Simulation summary

Compound	System	Functional	Remark	Result
interstitial oxygen close to the interface between Al<sub>2</sub>SiO<sub>5</sub> and GaN(0001)	5.4 Å into the GaN from interface 2, the N face, (000-1), of GaN against Al2SiO5, bonded to 4 Ga at charge +2, bonded to 3 Ga at charge -2	r2SCAN meta-GGA	one site in one model; the same calculation in HSE06 missed its lab check	defect transition level (0/-2) above E<sub>V</sub> of GaN 2.19 eV
the aqueous reaction HCl + Al(OH)2(NHAlF(OH)(H2O))(H2O) → Al(OH)2(NH2)(H2O) + AlFCl(OH)(H2O)	undissociated molecules at 1 mol/L in pure water, no explicit solvent	ωB97M-V/SMD//B3LYP-D4	checked against only a few measurements	ΔG<sub>rxn</sub> at 25 °C -68.1 kJ mol⁻¹; reaction electronic energy -59.8 kJ mol⁻¹
solid Sc(C12H19N2)(C5H5)2 (C12H19N2 has SMILES CC(C)N=C([N-]C(C)C)C1=CC=CC1)	molecular crystal, space group P21/c, Z = 4 in the primitive cell, hypothetical structure based on the Y analogue	PBE0-D4//rev-vdW-DF2	the same calculation in rev-vdW-DF2 missed its lab check on differences between like compounds	static sublimation energy without vibrational contributions 115.5 kJ mol⁻¹; ΔH<sub>sub</sub>(298 K) estimated as ΔE<sub>static</sub> − 2RT 110.5 kJ mol⁻¹; D4 dispersion contribution to the static sublimation energy 129.5 kJ mol⁻¹
hydroxylated rutile-phase SnO<sub>2</sub>(110) with 4.7 on-top OH and 4.7 bridging OH per square nanometre	surface O atom (bonded to H and Sn, and to Al of the adsorbate; donating an H bond to O; 0.1 Å above the adsorbate-free surface's top heavy atom) beside the adsorbed product of the step O-H* + AlMe3 → O-AlMe2* + CH4, areal coverage of 0.78 per square nanometer	PBEsol ΔSCF on r²SCAN+rVV10 geometries	its lab check passed, but had no case like this; the product may have lower forms	O 1s BE (vs. E<sub>vac</sub> of the adsorbate-free surface, one-point calibration to experiment) 537.35 eV; O 1s core-level shift with respect to the substrate line 1.41 eV
Ruddlesden-Popper Sr5Ti4O13 with 1 Al for Ti and 1 Nb for Ti in 2 formula units	lowest arrangement found, stress-free, space group C2, the ideal Ruddlesden-Popper cell's axes a ≤ b	PBEsol on r²SCAN+rVV10 geometries	not checked against measurements	a-axis Born effective charge averaged over the O atoms -3.00 e; average Born dynamical charge of O along b -3.00 e; mean Born effective charge Z*<sub>cc</sub> of O -2.83 e
clean β-Ga<sub>2</sub>O<sub>3</sub> (010) surface	ordered monolayer of the sulfonic acid C4H10O3S (R-SO3H → RSO3* + H*, R = butyl, H* on a surface anion), 1.46 molecules per square nanometre, with 1 in the computational cell	optB88-vdW on rev-vdW-DF2 geometries	this kind of calculation missed its lab check; such changes were mostly too negative	work function shift relative to the uncoated surface, from the vacuum potential step in the absence of band bending -0.56 eV
decomposition of surface-bound HCOOH to surface-bound HCOO and H on Mo(321) with 2.7 coadsorbed CH<sub>2</sub>CHCH<sub>2</sub> per nm²	surface cell area 1.11 nm²	harmonic transition-state theory on rev-vdW-DF2	this method missed its lab check on clean surfaces' barriers; any barrier to entering the layer is left out	log10(reaction probability per collision from the gas) at 300 °C, site blocking by the layer ignored 0.0
aqueous cleavage of the Si-C bond of Si(OH)F2-CH2SiH3 (a cluster model of SiC or SiCO) by F⁻ with NH4⁺	explicit solvation by 3 extra waters, 1 molar etchant in preassociated form, associative channel	ωB97M-V/SMD//B3LYP-D4	this method missed its lab check	reactant complex (RC) electronic energy relative to infinitely separated reactants -43.8 kJ mol⁻¹; electronic energy of the first transition state (Si-F bond formation) relative to the separated reactants -41.1 kJ mol⁻¹; adduct-intermediate electronic energy measured from the reactants at infinite separation -67.3 kJ mol⁻¹; electronic energy of the second transition state relative to the separated reactants (Si-O forms, Si-C breaks and H transfer) 71.8 kJ/mol; electronic energy ΔE of the product complex referenced to the free reactants -156.3 kJ mol⁻¹
fluorine ingress at the Ni/Si-terminated (111) face of NiSi	b < a < c, F coverage 1.3 nm⁻², from the lowest-energy adsorption site to the lowest-energy site at depth ≤ 2.15 Å	BEEF-vdW + harmonic transition-state theory on rescaled rev-vdW-DF2 geometries and vibrations	not checked against measurements; a whole plane shifted sideways, so it may depend on the slab's size; the saddle leads to a state with a displaced host atom	log₁₀(k/s⁻¹) at 200 °C -24.9; log₁₀(k/s⁻¹) at 300 °C -18.2; log₁₀(k/s⁻¹) at 400 °C -13.6
ZnO	Cu on the Zn site, q = +1, S = 2/2, without phonon–carrier scattering, orientational average	r²SCAN + T-matrix and Boltzmann transport	this method missed its lab check on dopants that give free carriers; the defect's scattering is probably a little low; leaves out scattering by the defect's spin or reorientation; the change in the bonds probably reaches beyond the atoms calculated; sensitive to a small gap between the defect's levels	κ<sub>lat</sub>(300 K) at a defect concentration of 1×10¹⁷ cm⁻³ 48.1 W m⁻¹ K⁻¹; lattice thermal conductivity at 300 K for a defect concentration of 1 × 10¹⁸ cm⁻³ 48.0 W m⁻¹ K⁻¹; phononic thermal conductivity at 300 K with 1 × 10¹⁹ defects per cubic centimetre 46.9 W m⁻¹ K⁻¹; phonon thermal conductivity at 300 K and a defect density of 1 × 10²⁰ cm⁻³ 39.3 W m⁻¹ K⁻¹; lattice thermal conductivity κ<sub>L</sub> (300 K, 1e21 defects/cm³) 20.2 W m⁻¹ K⁻¹
Si(111) with an on-top H monolayer (one per top Si) plus an additional 3.5 HF per nm²	recoil ejection of H from the surface, outermost H coordinated to 1 Si of the surface, kicked straight out along the normal, lateral cell area 1.15 nm², 0 K	r2SCAN meta-GGA	this method missed its lab check on differences between elements' cohesive energies	single-point removal energy of neutral H with no geometry optimization 3.86 eV
reaction Ru(C6H6)(chd)* → Ru(cyclo[CH2CHCHCHCHCH])(C6H6)* + H* on Al-terminated RuAl(100) precovered with 6.2 CH3 per nm²	1.61 nm² cell, chd: 1,3-cyclohexadiene	optB88-vdW//rev-vdW-DF2	the same calculation in rev-vdW-DF2 missed its lab check on clean surfaces' barriers; any barrier to entering the layer is left out	TS energy vs. gas-phase reactant -0.15 eV
the reaction Mo(Cp)* + H* → Mo* + CpH* on Mo/N-terminated β-Mo2N(001)	-	rev-vdW-DF2	this method puts whole depositions too far uphill	Δ<sub>r</sub>E for separately adsorbed species 0.66 eV
amorphous In-Ga-Zn oxide (In:Ga:Zn = 5:1:3)	In atom (bonded to 6 O at 2.15 to 2.28 Å), defect-free, quenched sample 5	LAK on r²SCAN geometries	such values missed their lab check, which had only other elements; a learned potential made the glass; the sign means little, as η is near 1	QCC C_Q for In-115 -74 MHz
bare Pd(111) surface	ordered monolayer of the thiol C10H5F17S (R-SH → RS* + ½ H2, R = 1H,1H,2H,2H-perfluorodecyl), 3.05 molecules per square nanometre, with 1 in the computational cell	r²SCAN+rVV10 on rev-vdW-DF2 geometries	not checked against measurements; r2SCAN+rVV10's magnetism here may be an artefact	reaction energy per molecule relative to the uncoated surface and gas-phase molecules (negative = favorable) -2.67 eV; work function of the bare surface 5.34 eV
non-crystalline In–Ga–Zn oxide with [In]:[Ga]:[Zn] = 3:2:1	In atom (neighbours O at 2.04, 2.10, 2.10 and 2.23 Å; H at 1.89 Å; nearest metal In at 3.14 Å; 1.89 Å from the defect) at an O vacancy holding one H (charge +1; as H on metal; the missing O was bonded to 4 In; nearest metals In at 2.0 Å, In at 2.2 Å, In at 2.2 Å, In at 2.3 Å and Ga at 3.3 Å)	r2SCAN meta-GGA	not checked against measurements; a learned potential made the glass; without the cell's charged background, about 0.2 eV higher per unit of positive charge; with the core hole its sign may differ	initial-state contribution to the In 1s binding energy shift from the average over In atoms in the defect-free film 0.31 eV; change in the atom's initial-state In 1s binding energy on introducing the defect 0.44 eV